Calculated properties

Rb2NiPdF6 in #123 by r2SCAN+U -> computed band gap 1.61 eV